First-principles data

| Compound | Symmetry | Method | Remark | Calculated band gap E$_{g}$ [eV] |
|---|---|---|---|---|
| HgSiF6 | R-3 | G0W0 with spin-orbit coupling | - | 7.13 |
| trigonal Mn$_{2}$HfSe$_{6}$ | #164 | HSE | - | 0.00 |
| orthorhombic SrPd$_{3}$O$_{6}$ | #65 | r²SCAN | - | 0.00 |
| tetragonal Zn$_{3}$BeSe$_{4}$ | #121 | DD-r²SCANH with spin-orbit coupling | - | 3.30 |
| hexagonal BaSi$_{3}$O$_{4}$ | #190 | r²SCAN | - | 1.61 |
| triclinic Ho$_{2}$CuGe$_{4}$O$_{12}$ | #2 | HSE | 4f levels left out | 4.31 |
| cubic AuIn$_{31}$Sb$_{32}$ | #215 | r²SCAN+rVV10 | - | 0.00 |
| orthorhombic AsO$_{2}$ | #62 | TASK | - | 4.56 |
| BaPbP | P4/nmm | r²SCAN | - | 0.00 |
| monoclinic Mg$_{3}$Te$_{2}$Se | #9 | HSE | - | 3.20 |
| tetragonal ordered Ba$_{0.5}$Sr$_{0.5}$O | #123 | HSE | - | 3.59 |
| double perovskite Ba$_{2}$MgTeO$_{6}$ | - | HSE | - | 3.99 |
| tetragonal Ca$_{4}$Sb$_{2}$Te | #122 | HSE | - | 1.89 |
| Ni3AlO6 | P-3m1 | r²SCANh | - | 0.00 |
| orthorhombic Rb$_{2}$TiP$_{2}$ | #72 | HSE | - | 1.07 |
| tetragonal ordered Mg$_{0.6}$Hg$_{0.4}$Se | #119 | DD-r²SCANH with spin-orbit coupling | - | 1.69 |